First-principles data

## LiAl3 (P63/mmc)
r2SCAN meta-GGA results
ω_log: 25.3 meV
r2SCAN London penetration depth λ_L in the clean limit: 30 nm
intrinsic coherence length ξ_0 from r²SCAN: 792 nm
relative spread of the superconducting gap Δ_k across the Fermi surface in r2SCAN: 25 %
λ⟨ω²⟩ (r2SCAN): 390 meV²